{"compound": "amorphous oxide with a metal composition of In:Ga:Zn = 2:3:1", "system": "O atom (neighbours Ga at 1.88 Å (which has 4 O), Zn at 2.09 Å (4 O), In at 2.21 Å (5 O), Ga at 2.23 Å (5 O); 2.1 Å from the defect) at an O vacancy (charge +2; the missing O was bonded to 1 In and 2 Ga; nearest metals In at 2.0 Å, Ga at 2.3 Å, Ga at 2.5 Å, Ga at 3.5 Å and Ga at 3.7 Å)", "method": "LAK with a full core hole on r2SCAN geometries", "remark": "such values missed their lab check; a learned potential made the glass; includes a lasting rearrangement of the glass", "chemical shift of the O K absorption edge onset vs. the same atom with the defect absent [eV]": -0.64, "centre-of-gravity shift of the O K-edge absorption spectrum with respect to the same atom in the defect-free cell [eV]": -0.53}
{"compound": "amorphous InGaZnO4 generated with a cooling rate of 270 K/ps", "system": "O atom (of a hydroxyl; neighbours Zn at 2.06 Å (which has 4 O), In at 2.11 Å (5 O), Zn at 2.26 Å (5 O); H at 0.978 Å; 0.98 Å from the defect) at interstitial H (charge +1; as a hydroxyl; nearest metals Zn at 2.2 Å, Ga at 2.4 Å, Zn at 2.6 Å, Zn at 2.7 Å and In at 2.7 Å)", "method": "r2SCAN with a full core hole", "remark": "such values missed their lab check; a learned potential made the glass", "chemical shift of the O K absorption edge onset vs. the same atom with the defect absent [eV]": 1.46, "centre-of-gravity shift of the O K-edge absorption spectrum with respect to the same atom in the defect-free cell [eV]": 0.74}
{"compound": "a-GaZnO (Ga:Zn = 2:1)", "system": "O atom (of a hydroxyl; neighbours Zn at 1.98 Å (which has 4 O), Ga at 2.03 Å (5 O); H at 0.968 Å; 0.97 Å from the defect) at interstitial H (charge +1; as a hydroxyl; nearest metals Zn at 2.3 Å, Ga at 2.4 Å, Zn at 2.8 Å, Ga at 3.0 Å and Ga at 3.1 Å)", "method": "LAK with a full core hole on r2SCAN geometries", "remark": "such values missed their lab check; a learned potential made the glass", "chemical shift of the O K absorption edge onset vs. the same atom with the defect absent [eV]": 1.04, "centre-of-gravity shift of the O K-edge absorption spectrum with respect to the same atom in the defect-free cell [eV]": 0.39}
{"compound": "amorphous oxide with a metal composition of In:Ga:Zn = 3:2:1", "system": "O atom (neighbours Ga at 1.85 Å (which has 4 O), Zn at 1.86 Å (4 O), In at 2.06 Å (5 O); 2.32 Å from the defect) at an O vacancy (charge +2; the missing O was bonded to 1 In, 2 Ga and 1 Zn; nearest metals In at 2.3 Å, Zn at 2.4 Å, Ga at 2.6 Å, Ga at 2.7 Å and Ga at 3.1 Å)", "method": "LAK with a full core hole on r2SCAN geometries", "remark": "such values missed their lab check; a learned potential made the glass", "chemical shift of the O K absorption edge onset vs. the same atom with the defect absent [eV]": -0.03, "centre-of-gravity shift of the O K-edge absorption spectrum with respect to the same atom in the defect-free cell [eV]": -0.18}